DFT results

With DFT (LDA), we obtain for WMoTe4 [P-6m2] an electron effective mass of 0.42 mₑ.
Calculations on Ba5As3H [P63/mcm] (on the lattice of Sr5As3H) with DFT (LDA) (remark: doubtful) yield an electron effective mass of 0.21 mₑ.
Calculations on fluoroperovskite cesium calcium fluoride (biaxial ε∥ = +1%, (001) plane) with DFT (LDA) yield an electron effective mass of 0.45 mₑ.
With DFT (PBE), we obtain for potassium metaantimonate [#148] (+2.25% [0001]/[11-20] shear strain) an electron effective mass of 0.45 mₑ.
With DFT (PBE), we obtain for orthorhombic perovskite magnesium metagermanate (under uniaxial strain of +3% in the [001] direction) an electron effective mass of 0.37 mₑ.
With DFT (r2SCAN), we obtain for gaspéite (nickel carbonate) (under uniaxial strain of +1% in the [11-20] direction) (remark: doubtful) an electron effective mass of 4.51 mₑ.
Calculations on nickel tungstate [#13] (biaxial ε∥ = +0.75%, (001) plane) with DFT (PBE) yield an electron effective mass of 0.98 mₑ.
With mBJ, we obtain for PbTiO2Te [#99] an electron effective mass of 0.70 mₑ.
With GLLB-SC, we obtain for MgCd2HgTe4 [#8] an electron effective mass of 0.10 mₑ.
With DFT (PBEsol), we obtain for cubic lead titanate (remark: doubtful) an electron effective mass of 0.64 mₑ.
Calculations on wurtzite CdS [P63mc] with DFT (LDA) yield an electron effective mass of 0.10 mₑ. In the lab, it shows an electron mass of 0.2 m_e (0 K).
With PBEsol+D3, we obtain for Sn2GeSiO8 [I-4] (+1.5% biaxial strain in the (100) plane, other dimensions held) an electron effective mass of 0.18 mₑ.
Calculations on In2GaP3 [#44] with PBEsol+D3 yield an electron effective mass of 0.07 mₑ.
Calculations on WMoSe2Te2 [#187] (biaxial ε∥ = +0.5%, (0001) plane) with rev-vdW-DF2 yield an electron effective mass of 0.46 mₑ.
With DFT (r2SCAN), we obtain for Ta2O5 [Cmmm] (+3% uniaxial strain along [100]) (remark: doubtful) an electron effective mass of 0.43 mₑ.
With revTPSS, we obtain for Na2Hf3Cl8 [#160] (remark: doubtful) an electron effective mass of 2.46 mₑ.
With GFN1-xTB (tight binding), we obtain for Ge3Si13 [#8] (remark: doubtful) an electron effective mass of 0.33 mₑ.
Calculations on AlBN2 [#156] with DFT (PBE) (remark: doubtful) yield an electron effective mass of 0.79 mₑ.
Calculations on HfMoO5 [#31] with DFT (LDA) yield an electron effective mass of 1.08 mₑ.
Calculations on InAl4N5 [#166] (biaxial ε∥ = -2.25%, (0001) plane) with mBJ (remark: doubtful) yield an electron effective mass of 0.54 mₑ.
Calculations on a sheet of BaGeO2 (on the lattice of PbGeO2) with DFT (r2SCAN) yield an electron effective mass of 1.15 mₑ.
With mBJ, we obtain for ScYAlN3 [#107] an electron effective mass of 0.37 mₑ.
Calculations on MgCd2SnO4 [#38] (+2% axial strain along [010] at fixed cross-section) with LAK yield an electron effective mass of 0.41 mₑ.
With DFT (PBEsol), we obtain for AlSc2InN4 [I4/mmm] an electron effective mass of 0.28 mₑ.
With DFT (PBEsol), we obtain for AlGa5N6 [#8] an electron effective mass of 0.20 mₑ.
Calculations on NaH6TeO6F [R3] with DFT (r2SCAN) yield an electron effective mass of 0.73 mₑ.
With PBE+D3(BJ), we obtain for CdZnSn2O6 [#146] an electron effective mass of 0.17 mₑ.
With SCAN, we obtain for YLuAl2O6 [#164] (+3.6% axial strain along [0001] at fixed cross-section) an electron effective mass of 0.38 mₑ.
With DFT (LDA), we obtain for Mo4SSe7 [#6] (biaxial ε∥ = +1.5%, (001) plane) an electron effective mass of 0.68 mₑ.
With mBJ, we obtain for CdPO3 [R3] (+2.4% uniaxial strain along [0001]) an electron effective mass of 0.96 mₑ.
Calculations on La2PbHfO6 [R-3] with DFT (PBEsol) (remark: doubtful) yield an electron effective mass of 1.72 mₑ.
Calculations on KSbF6 [P42/mcm] (at 10 GPa) with revTPSS yield an electron effective mass of 0.87 mₑ.